First-principles data

formula  space group  case  theory  remark  spin density integrated over the atom's Voronoi cell [electrons]
diamond cubic Si  Fd3̄m  Fe_Si defect, charge -1, spin 5/2, about Td symmetry, nucleus: Fe with 4 Si at 2.39 Å, part of the defect and with the most spin  PBEsol on HSE06 geometries  not a gapped ground state in this method  3.386
3C-SiC  F4̄3m  Cᵢ defect, 3C polytype, charge +1, spin 1/2, about D2 symmetry, nucleus: Si with 4 C at 1.87 to 1.89 Å, 7.35 Å from the atom with the most spin, mean of 4 alike  r²SCAN on HSE06 geometries  -  0.002